{"formula": "aminated monoclinic HfO2(001), with 3.8 bridging NH2 and 3.8 bridging OH per nm², then modified (NH2 replaced by Br: 0.9 per nm²)", "case": "recoil ejection of Br from the surface, single recoil event of 5.912 eV, Br knocked outward at 0° to the surface normal, starting 0.19 Å below the highest atom, 1 Br-Hf bond to the substrate, 1.06 nm² supercell at 0 K", "xc": "r²SCAN molecular dynamics", "kinetic energy of the Br along the normal (at 14.8 fs) [eV]": 5.47, "kinetic energy of the Br along the normal (at 28.3 fs) [eV]": 4.88, "kinetic energy of the Br along the normal (at 43.3 fs) [eV]": 4.35, "kinetic energy of the Br along the normal (at 58.3 fs) [eV]": 3.92, "kinetic energy of the Br along the normal (at 76.3 fs) [eV]": 3.50, "kinetic energy of the Br along the normal (at 92.8 fs) [eV]": 3.19}